Simulation summary

- MoC (P-6m2), In on Mo's site, rich limits set by the pure elements or spontaneous vacancies, ignoring other compounds: r²SCAN (remark: not checked against measurements) solution energy of In under Mo-rich conditions, relative to bulk In 5.16 eV, solution energy of In under C-rich conditions, relative to bulk In 4.73 eV
- hafnium disilicide (HfSi₂) (#63), nearest-neighbor V_Si–Oᵢ pair, Si vacancy at Wyckoff 4c, nearest Si neighbor at 2.58 Å: RPBE + defect scattering theory (remark: not checked against measurements) Δρ0,avg/c in the dilute limit 51.5 μΩ cm per at.%